| Formula | Symmetry | Case | Method | Remark | Result |
|---|---|---|---|---|---|
| A15 Nb3Pt | Pm-3n | - | DFT-r2SCAN | - | formation energy -0.5 eV per atom |
| BiSbSeTe₂ | - | two-dimensional (2D) nanosheet, bilayer, 180° twist, Te on top of Te | PBE+D3(BJ) | doubtful | EA 5.0 eV |
| MnFeC2O6 | R-3 | 1 + 1 superlattice | DFT-PBEsol | not the ground state | B_0 118 GPa |
| BiSbTe₃ | - | two-dimensional (2D) nanosheet, 180°-twisted bilayer, Te-on-Sb stacking | DFT-HSE06 | doubtful | EA 4.2 eV |